Within DD-PBE0 on HSE06 geometries, Hf on In's site next to a vacancy of In in bixbyite In2O3 (space group Ia-3) (charge -1, spin 1/2, on the In site with 6 O at a mean 2.18 Å and the In site with 6 O at a mean 2.19 Å, about C1 symmetry, nucleus: In with 6 O at 2.06 to 2.30 Å, 2.3 Å from the atom with the most spin) (remark: this charge is never the stable one) is found to have a NQCC of ¹¹⁵In of 119 MHz and a net spin within the atom's Voronoi cell of -0.006 electrons.